First-principles data

Formula  Symmetry  Functional  Result
Ca2InGa  Fm-3m  r2SCAN  In 5s electron count per atom (filled states) 1.6; occupied In 5s band center relative to the Fermi level -5.34 eV; In 5p electron count per atom (filled states) 2.7; occupied In 5p band center relative to the Fermi level -1.50 eV; Ga 4s electron count per atom (filled states) 1.6; occupied Ga 4s band center relative to the Fermi level -5.78 eV
TlIrCl6  R-3m  r2SCAN+rVV10  Tl 6s electron count per atom (filled states) 1.2; mean energy of the filled thallium 6s states measured from the valence band edge -5.71 eV; Tl 6p electron count per atom (filled states) 1.2; Ir 5d electron count per atom (filled states) 7.3; mean energy of the filled iridium 5d states measured from the valence band edge -2.44 eV; Cl 3p electron count per atom (filled states) 5.3